Computed values

Formula & Symmetry & System & Method & Remark & E$_{f}$ [eV atom⁻¹] & measured \\
\hline
In$_{5}$As$_{4}$Sb & R3m, #160 & - & PET-OMAD-S (machine-learned potential) & - & -0.2 & - \\
Pt$_{2}$HfSSe$_{5}$ & Cm, #8 & - & PBE+D3(BJ) & - & -0.7 & - \\
HgCd$_{4}$STe$_{4}$ & Imm2, #44 & - & LDA & - & -0.4 & - \\
CuInP2Se6 & P-31c & sheet, 1 layer & PBE+D3(BJ) & - & -0.1 & - \\
D022 niobium trialuminide & - & - & PET-MAD-S 1.6 (machine-learned potential) & - & -0.5 & - \\
InAgBr$_{4}$ & P2$_{1}$/c, #14 & - & PET-OMat-S+D3(BJ) (machine-learned potential) & - & -0.9 & - \\
Ag4Al3GaSe4Te4 & C2 & - & GGA-PBEsol & - & -0.4 & - \\
YGaO3 & R3c & - & MACE-MPA-0 (machine-learned potential) & - & -2.8 & - \\
PbSi2Ge2C5 & R3m & - & PET-OMat-S (machine-learned potential) & - & 0.5 & - \\
SiSe2 & I-42d & - & PBEsol+D3(BJ) & doubtful: it relaxed to a cell whose proportions differ from the given one's by over 8% & -0.4 & SiSe2 (phase not stated): formation enthalpy -177.6 kJ/mol (single crystal, 298.15 K, fluorine combustion calorimetry) \\
niobium arsenide & I4$_{1}$md, #109 & - & rSCAN & doubtful: it includes the strain energy of another functional's geometry & -0.8 & - \\
Bi$_{5}$SbSeTe$_{8}$ & Cm, #8 & - & r²SCAN+D4 & doubtful: it includes the strain energy of another functional's geometry & -0.3 & - \\
Co$_{3}$Fe$_{2}$ & I4/mmm, #139 & - & MACE-MPA-0 (machine-learned potential) & - & 0.0 & - \\
hafnium tantalum tin sulfide HfTaSn$_{2}$S$_{8}$ & P2/m & - & PBE+D3(BJ) & - & -0.9 & - \\
Sb$_{2}$Te$_{2}$S & - & two-dimensional structure & LDA & - & -0.1 & - \\
orthorhombic strontium stannate & Pnma, #62 & - & SevenNet-l3i5 (machine-learned potential) & - & -2.2 & - \\
W$_{4}$SeTe$_{7}$ & Pm, #6 & two-dimensional structure, layer count 1 & optB86b-vdW & doubtful: it includes the strain energy of another functional's geometry & -0.1 & - \\
InZrHf$_{6}$N$_{8}$ & Fm$\bar{3}$m, #225 & - & GGA-PBEsol & - & -1.6 & - \\
WTaCN & Cm, #8 & - & GGA-PBE & - & -0.6 & - \\
Ga$_{4}$P$_{3}$N & P$\bar{4}$3m, #215 & - & PET-OMAD-S (machine-learned potential) & - & -0.3 & - \\
Na$_{4}$Sb$_{4}$Se$_{7}$S & R3m, #160 & - & PW91 & doubtful: it includes the strain energy of another functional's geometry & -0.7 & - \\
Sn$_{6}$CuAu$_{5}$ & C2/m, #12 & - & GGA-PBEsol & - & -0.2 & - \\
TaZrLi & P6$_{3}$/mmc, #194 & - & optB86b-vdW & doubtful: it includes the strain energy of another functional's geometry & 0.4 & - \\
CdMgS$_{2}$ & R3m, #160 & - & PET-OMat-S (machine-learned potential) & - & -1.0 & - \\
HfTaSi4 & P21/m & - & GGA-PBE & doubtful: it includes the strain energy of another functional's geometry & -0.4 & - \\
Cd4Se3Te & Amm2 & - & GGA-PBE & - & -0.6 & - \\
Ru$_{3}$Re & P6$_{3}$/mmc, #194 & - & SevenNet-0 (machine-learned potential) & - & -0.1 & - \\
ZrHfS$_{3}$O & Amm2, #38 & - & GGA-PBE & - & -1.9 & - \\
TiHfN$_{2}$ & P4/mmm, #123 & - & LDA & doubtful: it includes the strain energy of another functional's geometry & -2.4 & - \\
YLuZn17 & R3m & - & GGA-PBEsol & - & -0.2 & - \\
Ta2Si & I4/mcm & - & GGA-PBE & - & -0.6 & formation enthalpy -126.4 kJ/mol, or -0.4367 eV/atom (tetragonal) \\
LiCo3Fe3Si2Ge2 & R3m & - & PET-OMat-S (machine-learned potential) & - & -0.3 & - \\